Calculated properties

Within MVS, SnAuCo<sub>2</sub> (P4/mmm, #123) ((100) biaxial strain, ε = -2%) is found to have a total magnetic moment per atom of 0.6 Bohr magnetons per atom.